HSE06 with spin-orbit coupling predicts that hexagonal Al2 C1 (P6₃/mmc) has a difference between the direct and fundamental band gaps (HSE06+SOC) of 0.78 eV and a HSE06 band gap reduction due to spin-orbit coupling of 0.00 eV.
r2SCAN predicts that orthorhombic Hf1 Nb2 Os2 Ta2 W12 (Cmmm) has a magnetization M of 0.00 μ_B/atom.
an optimally tuned hybrid (PBE-based, with a spin-orbit correction) predicts that Ca7Mg2Te4Se5 (Imm2) has a calculated Eg^dir − Eg (optimally tuned hybrid) of 0.06 eV.
r2SCAN gives monoclinic N18 Nb35 W1 (Cm) a calculated energy gap of 0.00 eV.
r2SCAN gives monoclinic C3 Li1 O2 Ta2 Zr2 (P2/m) a magnetization M of 0.00 μ_B/atom.
r2SCAN gives tetragonal C2 La1 Rh1 (P4₁) a ρ of 7.27 g cm⁻³, an E_coh per atom of 6.60 eV per atom and a density of states at the Fermi level of 0.063 per eV per atom.
r2SCAN predicts that orthorhombic Hg1 O4 Os1 (Cmmm) has a K0 of 107 GPa.
r2SCAN gives rhombohedral C3 Sb1 Tl1 Zr4 (R3m) a formation energy of -0.79 eV per atom.
HSE06 predicts that cubic ordered GaSb₀.₁₂₅As₀.₈₇₅ (F4̄3m) has a formation energy of -0.41 eV per atom.
r2SCAN+rVV10 predicts that tetragonal I2 Na2 Sr1 Te1 (I4/mmm) has a volume of 34.7 Å3/atom.
HSE06 predicts that triclinic Ca2 Cl4 I1 Li1 (P1̄) has a calculated smallest valence-to-conduction band separation at the same k-point of 6.24 eV.
r2SCAN gives orthorhombic Ag1 Hg1 O4 V1 (Fdd2) a ρ of 6.91 g cm⁻³, a decomposition energy (negative if stable) of 6 meV per atom and an E_coh per atom of 4.21 eV per atom.
r2SCAN predicts that a (1 1 1) slab of orthorhombic N1 Ni1 Y2 (Cmcm) (NSP calculation) has a WF of 2.91 eV.
HSE06 gives rhombohedral F27 H24 Mg8 N6 Ru1 Tl3 (R3̄) a magnetization M of 0.00 μ_B/atom.
r2SCAN+U+rVV10 gives Tl3V5O14 (P31m) a formation energy of -2.08 eV per atom.
r2SCAN+rVV10 predicts that Hg3Ge23 (Pm-3n) has a G of 47 GPa and a Young's modulus of 115 GPa.
r2SCAN+rVV10 predicts that a (2 0 1) slab of monoclinic Ga2 I8 Mg1 (C2/m) has an E_surf of 0.14 J/m^2.
r2SCAN predicts that a (1 1 1) slab of cubic La7 Tl1 (Fm3̄m) (remark: on the La3Tl side of (111), next to La) has a ΔE‡_diss from CH₄(g) (r²SCAN) of 0.70 eV, a r2SCAN CH₄* dissociation barrier of 0.88 eV, a TS energy for CH₄ bond scission calculated with the r2SCAN meta-GGA of 0.70 eV and a final-state energy for CH₄ dissociation onto adjacent sites (r2SCAN) of -0.44 eV.
HSE06 gives orthorhombic rubidium lead fluoride (Pnma) a formation energy of -2.54 eV per atom.
r2SCAN gives orthorhombic Ba1 Ca1 O4 Si1 (Pnma) a formation energy of -3.27 eV per atom.
the study of doping limits (r2SCAN, against HSE06's band edges) predicts that orthorhombic Al1 Cu1 Mg2 S4 (Pmn2₁) has a VBM-referenced Fermi energy at the hole-doping limit of 0.81 eV and a depth of the n-type pinning level below the bottom of the conduction band of 1.32 eV.
r2SCAN predicts that hexagonal Ge2 N1 Ti2 (P6₃/mmc) has a calculated energy gap of 0.00 eV.
r2SCAN+U gives RaHf3V8O24 (P-1) a K0 of 52 GPa.
r2SCAN gives triclinic Bi1 K8 O32 Sr8 V7 (P1) a volume of 15.8 Å3/atom.